DFT results

compound  symmetry  case  theory  remark  result
electron-attachment-induced fragmentation of vapor-phase ReI5 into ReI4⁻ and neutral I  -  -  PBE0-D3(BJ)//ωB97X-D3(BJ)  not checked against measurements  minimum energy thermochemically required for the reaction at 0 K -1.79 eV
t-HfO2 (101) slab in vacuum (P42/nmc, 6 cation layers)  -  indexed on a 3.6 × 3.6 × 5.2 Å cell, bare, doped with 1 Ti for Hf per 45 Å² cell, dopants in the outermost cation layer  PBEsol on r2SCAN+rVV10 geometries  the same calculation in r2SCAN+rVV10 missed its lab check; includes the doped film's leaving its phase  energy of Ti segregation from the film's central layers (negative if exothermic) -0.838 eV per Ti
polar o-HfO2 with 6.25% of the cations replaced by Si  -  clamped to the polar phase's (111) plane at 0% biaxial strain, in its own lowest orientation, one quasi-random Hf30Si2O64 cell  r2SCAN+rVV10  -  average AIM (Bader) charge of Si 3.30 e; average AIM (Bader) charge of Hf 2.73 e; average AIM (Bader) charge of O -1.38 e
NbO2  I41/a  -  r2SCAN+rVV10//rev-vdW-DF2  not checked against measurements  harmonic-phonon reaction free energy for formation from solid Nb and O2 gas (200 °C, 1 bar) -2.527 eV per atom; harmonic-phonon reaction free energy for formation from solid Nb and O2 gas (300 °C, 1 bar) -2.464 eV per atom; harmonic-phonon reaction free energy for formation from solid Nb and O2 gas (400 °C, 1 bar) -2.402 eV per atom
amorphous In-Ga-Zn oxide (In:Ga:Zn = 1:1:4)  -  O atom (bonded to 1 Ga and 3 Zn; 2.79 Å from the defect) at an O vacancy holding one H (charge -1; as H on metal; the missing O was bonded to 4 Zn; nearest metals Zn at 1.1 Å, Zn at 1.6 Å, Zn at 2.2 Å, Zn at 3.2 Å and Zn at 3.3 Å)  r2SCAN meta-GGA  such values missed their lab check; a learned potential made the glass; metals trap two of the electrons, and in HSE06 such forms are almost never as stable as charge +1; includes a lasting rearrangement of the glass  ¹⁷O NMR quadrupolar coupling parameter C_Q -0.92 MHz; EFG asymmetry parameter η 0.74
the second transition state in the aqueous cleavage of the Si-N bond of Si(NHSiH3)2(OH)-NHSiH3 (a cluster model of silicon nitride) by NH2OH (by its O)  -  3 further explicit waters, etchant at 1 mol/L, associative path; at this point: H transfer  ωB97M-V/SMD//B3LYP-D4  -  Wiberg bond index of the Si–N bond to the leaving group 0.79; IAO partial charge of the central Si 1.72 e; IAO charge on the leaving N -1.16 e
MgO  Fm-3m  iron interstitial defect, charge +2, 4 unpaired electrons, no free-carrier scattering, 1e20 defects/cm³  r2SCAN + T-matrix and Boltzmann transport  this method missed its lab check on dopants that give free carriers; the defect's scattering is probably a little low; leaves out scattering by the defect's spin or reorientation; rough, as an atom is too loosely held to be harmonic  lattice thermal conductivity at 300 K with defect scattering from force-constant changes only (defect mass neglected) 31.5 W m-1 K-1
amorphous phase of In-Ga-Zn-O with 3:1:1 cation stoichiometry  -  O atom (bonded to 1 In, 1 Ga and 1 Zn; to 2 In and 2 Zn without the defect; 3.49 Å from the defect) at interstitial H (charge -1; as a hydroxyl; nearest metals Zn at 2.5 Å, Ga at 2.5 Å, Zn at 2.5 Å, In at 2.6 Å and In at 2.8 Å)  LAK on r2SCAN geometries  such values missed their lab check; a learned potential made the glass; it may ionize in a larger cell; metals trap two of the electrons, and in HSE06 such forms are almost never as stable as charge +1; includes a lasting rearrangement of the glass  ¹⁷O NMR quadrupolar coupling parameter C_Q 4.18 MHz
Al(111)/wz-Al0.67Sc0.33N(0001)/Al(111) heterostructure under short-circuit conditions  -  8 cation planes thick, ordered alloy with zigzag chains of the rarer cation, fcc Al strained to fit the film, abrupt single-domain model, with 1/3 H added for each outermost cation at its top interface, polarized toward the top interface  TASK on r2SCAN+rVV10 geometries  the same calculation in HSE06 missed its lab check; an electrode reconstructed  electron injection barrier at the electrode from which the polarization points away 1.16 eV; conduction-band offset from the electrode Fermi level (P toward the interface) 1.26 eV; hole barrier Φ_h at the interface with negative bound polarization charge 2.76 eV; φ_Bp at the interface where P points from the film into the electrode 2.66 eV
clean m-HfO2(-111)  -  one impact of a neutral 25 eV Ar atom, incident along the normal, on a line that passes 0.80 Å from O 1.2 Å below the top and 1.59 Å from Hf 1.2 Å below the top, slab at 0 K  PBEsol on r2SCAN geometries  not checked against measurements; one trajectory, not a mean  net impact-induced energy change after slab relaxation, counting departed species at rest and taking the unimpacted slab plus free projectile as zero 0.95 eV
gaseous AsF3⁺  -  doublet, cation of: arsenic trifluoride  ωB97X-D3(BJ)  -  distance between the central As atom and a coordinating F atom 1.657 angstrom; F–As–F angle 107 deg
InGaZnO4  P2/m  N on O's site next to a vacancy of In, Ga and Zn ordered in rows, charge +2, C1 symmetry, local vibrational mode: the highest of 3  RPBE at r2SCAN's lattice  its lab check passed, but had no case like this  harmonic frequency 1215 cm^-1
AlTi3  P63/mmc  randomly placed Ti vacancies, 6.2 per 100 lattice sites, or 8% of the Ti sites  GGA-PBEsol  -  theoretical density 4.17 g/cm^3; ΔV/V_0 vs. the defect-free crystal with equal site count (uncertainty ≥ 0.5 percentage points) -2.2 %
wurtzite GaN  P63mc  lithium-for-gallium substitution, charge -1, spin 1/2, about C3v symmetry, nucleus: Ga with 4 N at 1.94 to 1.95 Å, 4.37 Å from the atom with the most spin, mean of 6 alike  HSE06 hybrid DFT  -  ⁶⁹Ga quadrupole coupling constant 2.17 MHz; EFG asymmetry parameter η 0.80; net unpaired spin inside the atomic Voronoi polyhedron 0.001 electrons; d-orbital spin population in the atom's PAW sphere 0.001 electrons
self-trapped holes (a peroxide at charge +2) in amorphous In-Ga-Zn oxide (In:Ga:Zn = 2:1:3)  -  on atoms within a few Å of an O site at the top of the valence band, originally bonded to Zn at 1.93 Å, In at 2.04 Å, In at 2.07 Å  r2SCAN meta-GGA  a learned potential made the glass; not checked against measurements, and a related check on crystals missed; a single hole may be bound too weakly; one site in one model; the holes would rather be in the valence band  double donor level (2+/1+) below E_c 1.36 eV; double donor level (2+/1+) above E_v -0.16 eV
tetragonal (P42/nmc) ZrO2 with Al on 6.25% of the cation sites, Ge on 3.12% of the cation sites and compensating vacancies on 1.56% of the O sites  -  stress-free, one quasi-random Zr29Al2GeO63 cell  r2SCAN+rVV10  not checked against measurements; the tetragonal cell is distorted, and is tetragonal only on average  Hill average of the bulk modulus, K_H 165 GPa; Hill average of the shear modulus, μ_H 46 GPa
OH-terminated amorphous SiO2 (4.1 OH nm⁻²)  -  reaction OH* + phenol → OPh* + H2O, 1.45 nm² cell, gas at 10 Pa  transition-state theory on HSE06-D3(BJ)//r2SCAN+rVV10  r2SCAN+rVV10 missed its lab check on sticking probabilities; one patch of a glass that a learned potential made; the adsorbed and transition states count from slightly different forms of the surface; the slab has a lower form  Arrhenius activation energy of the reaction from the adsorbed state at 250 °C 1.47 eV; log10(k/s⁻¹) from the adsorbed state at 250 °C -1.0
the gas-phase ion-pair formation e⁻ + SbOCl2 → SbOCl⁺ + Cl⁻ + e⁻  -  -  r2SCAN-D4//ωB97X-D3(BJ)  not checked against measurements  minimum energy thermochemically required for the reaction at 0 K 8.20 eV
reactant complex for gas-phase abstraction from MoF5 by atomic hydrogen to give MoF4 and HF  -  triplet  ωB97X-D3(BJ)  -  S − S(separated reactants) at 298 K and 1 bar -59.0 J/(mol K); q_Hirshfeld (first reactant fragment) 0.00 e; net spin population (α − β) on the first reactant moiety 1.01
θ-TaN(0001) with a full layer of NH in the next N sites and adsorbed CF4  -  coverage 1.12 per nm², intact  vdW-DF2  not checked against measurements; an idealized termination  adsorption energy (negative if bound) -0.19 eV
TiO2 in the rutile structure with Sc on 2 of the Ti sites and 1 O site left vacant in 8 formula units  -  lowest arrangement found, (101) film clamped to the lattice of IrO2, space group P1, the ideal rutile cell's axes, single domain at 0 K and fixed strain  r2SCAN+rVV10 with PBEsol's Born charges and ε∞  this method missed its lab check; r2SCAN+rVV10 missed a lab check of how strain shifts anatase's soft mode; undoped rutile TiO2 comes out much too soft  induced out-of-plane polarisation at a field of 1 MV/cm, in the softer sense 3.68 μC/cm2; capacitive energy density at 1 MV/cm (E ⊥ film plane, softer bias direction) 1.84 J/cm³
reaction SiF2N(CH3)2(a) → SiFN(CH3)2(a) + F(a) on PtSi(011), Si termination, b < a < c axis convention  -  -  rev-vdW-DF2  this method missed its lab check  forward activation barrier from the adsorbed reactant 0.95 eV
t-ZrO2  -  ruthenium interstitial defect  r2SCAN with HSE06 band edges  a lower state may be missing; less sure for a partly filled d or f shell; an unsure finite-size correction; the host's gap may be too narrow  transition level (4+/3+) above E_v 1.79 eV; transition level (4+/3+) below E_c 3.92 eV
SnTaS2  P63/mmc  r2SCAN structure  HSE06 + Boltzmann transport with a constant mean free path  the same calculation in r2SCAN missed its lab check; may not be converged; so anisotropic that a polycrystal's value can lie far from the mean  Hall carrier density at 295 K from the absolute value of the average Hall coefficient 1.44 ×10²² cm⁻³; μ_H(295 K) per nm of mean free path 1.66 cm² V⁻¹ s⁻¹